With DFT (r2SCAN), we obtain for the (0001) V₇W surface [R3̄m, #166] an E_surf of 2.58 J m-2.
With DFT-PBEsol, we obtain for Ti₂V₂C₃ [R3̄m, #166] a magnetic moment of 0.00 Bohr magnetons per atom.
With DFT (r2SCAN), we obtain for TaNi [R3̄m, #166] a shear elastic modulus of 108 GPa and a Young's modulus E of 281 GPa.
Calculations on Zr₃AlO [Cmcm, #63] with DFT (r2SCAN) yield a shear elastic modulus of 81 GPa and a Young's modulus E of 205 GPa.
Calculations on Bi₂(SeO₃)₂(SeO₄) [C2/c, #15] with hybrid DFT (HSE06) yield a computed smallest direct band-gap energy E_g,dir of 5.10 eV.
Calculations on the (01-12) surface of InSbS2 [R-3m] with r²SCAN+rVV10 yield a work function φ of 4.45 eV.
With DFT (r2SCAN), we obtain for Ca₂NiSi [Amm2, #38] a cell volume per atom of 23.5 A^3/atom.
In the lab, Mg2FeH6 (Fm-3m) shows a density of 2.74 g/cm³. Calculations on magnesium iron hydride [Fm3̄m, #225] with DFT (r2SCAN) yield a calculated density of 2.86 g/cm³, a ΔE vs. competing phases of -132 meV/atom and a cohesive energy (E_coh) of 2.78 eV per atom.